DFT results

With PET-OMAD-S (machine-learned potential), we obtain for V$_{2}$MoSe$_{8}$ (Cmm2, no. 35) a volume of 28.7 Å^3/atom. Calculations on CrNi$_{5}$P (P4/mmm, no. 123) with MACE-MPA-0 (machine-learned potential) yield a ΔE$_{f}$ of -0.19 eV atom⁻¹.